According to r²SCAN, Ga4Al3P3Sb4 (R3m) (+1.6% biaxial strain in the (0001) plane) has an a of 4.214 angstrom, a cell parameter along the c axis of 70.70 angstrom, a density ρ of 4.306 g/cc, an average nearest-neighbor distance ⟨dNN⟩ of 2.489 angstrom, a shortest bond length from Sb to its first coordination sphere of 2.610 angstrom and a distance from antimony to the furthest atom in its first coordination sphere of 2.675 angstrom.

According to SCAN, TiMoCo6 (P-6m2, #187) has a density of electronic states g(E) within roughly 0.2 eV on either side of the Fermi level of 0.750 states/eV per atom.

According to HSE, Cu2SnTe3 (Imm2, #44) (at 3 gigapascals) (remark: doubtful) has a computed band gap Eg of 0.30 eV.

According to r²SCAN, In2AlN3 (P3m1, #156) (uniaxial strain ε = +1% along [0001]) has an average electron effective mass of 0.11 m₀.